Simulation summary

gaseous TeF4⁺, doublet, cation of: tellurium tetrafluoride | ωB97X-D3(BJ) | shortest Te–F bond length (central atom to ligand) 1.801 angstrom | longest centre–ligand distance r_max(Te–F) 1.867 angstrom | θ_min(F–Te–F) 95 deg | θ_max(F–Te–F) 163 deg
amorphous InGaZnO4, O atom (bonded to 1 In, 1 Ga and 2 Zn; 3.32 Å from the defect) at an O vacancy holding one H (charge -1; as H on metal; the missing O was bonded to 3 In and 1 Zn; nearest metals Zn at 1.6 Å, In at 1.9 Å, In at 2.4 Å, In at 2.4 Å and Ga at 3.5 Å) | HSE06 on r2SCAN geometries (remark: such values missed their lab check; a learned potential made the glass; metals trap two of the electrons, and in HSE06 such forms are almost never as stable as charge +1) | oxygen-17 quadrupolar coupling C_Q 2.11 MHz
alpha-quartz SiO2 [P3221], Re on Si's site | HSE06 | E_ZPL (electron capture, initial charge +1) 3.96 eV | lattice reorganization energy λ (e⁻ capture, initial q = +1) 1.36 eV | mean phonon energy of the q → q − 1 electron-capture transition with q = +1 93 meV | classical electron capture barrier ΔEb (initial charge +1) 1.23 eV | emission peak energy for radiative electron capture in charge state +1 2.59 eV | emission FWHM at 300 K for electron capture in charge state +1 0.86 eV
a-InGaZnO (In:Ga:Zn = 1:2:1), O atom (bonded to 2 In and 1 Ga; 3.71 Å from the defect) at interstitial H (charge +1; as a hydroxyl; nearest metals In at 2.7 Å, Ga at 2.9 Å, In at 2.9 Å, Ga at 3.2 Å and Ga at 3.3 Å) | LAK on r2SCAN geometries (remark: such values missed their lab check; a learned potential made the glass; includes a lasting rearrangement of the glass) | oxygen-17 quadrupolar coupling C_Q 3.41 MHz
polar o-phase (Pca21) HfO2 (110) film with 8 layers of metal ions and vacuum on both sides, polar axis c, with 1 × (O replaced by 2 F) on each face per 36 Å² cell | r2SCAN+rVV10 (remark: the same calculation in HSE06 missed its lab check; the k-mesh can miss a band edge) | bulk-referenced ionization potential (average of the two surfaces) 8.39 eV
hydroxylated α-Al2O3(0001), with 15.3 bridging OH per nm², band of the antisymmetric deformation of CH3 bonded to Si (mixed with the antisymmetric deformation of CH3 bonded to N; 4 modes per cell) at the reacting site after the step O-H* + SiMe2(NMe2)2 → O-SiMe2(NMe2)* + HNMe2, 1.4 nm² cell | r2SCAN+rVV10 (remark: such values missed their lab check in r2SCAN+rVV10; the product may have lower forms) | harmonic wavenumber of the lowest mode in the band 1445 cm⁻¹ | harmonic wave number of the uppermost mode in the band 1475 cm⁻¹
Ir(cyclo[C(CH2)CHCHCHCH])/Ir(211) | rev-vdW-DF2 (remark: this method missed its lab check) | reaction energy of formation from solid iridium, gaseous CH4 and gaseous H2 3.88 eV
S in place of one Ni atom 0.2 Å below the Al/Ni-terminated NiAl(110) surface, S relaxes off the site | rev-vdW-DF2 | S height above the topmost atoms of the clean surface 1.25 angstrom | S displacement from the ideal lattice site 1.93 angstrom | shortest S–Ni distance 2.25 angstrom | shortest S–Al distance 2.38 angstrom | atoms-in-molecules (AIM) charge of sulfur -1.20 e | maximum atomic displacement d_max in the host 0.17 angstrom